Computed values

According to rev-vdW-DF2, the band of the Si-O stretch of O bonded to Hf and Si (mixed with the umbrella of SiH3 bonded to O; antisymmetric Hf-O stretch of O bonded to Hf and Si; the lower in wavenumber of 2 such; one mode per cell) at the reacting site after the step Hf-O-H* + SiH3(NiPr2) → Hf-O-SiH3* + HNiPr2 (earlier: HfCl4 binds at O-H and loses Cl as HCl, then H2O replaces the grafted group's Cl with OH, releasing HCl (three times)) on Q³ α-cristobalite SiO2(101) surface (4.9 SiOH nm⁻²) (A_cell = 1.6 nm²) (remark: the product may have lower forms) has a mean bond length ⟨r⟩ of the stretching bonds of 1.636 Å.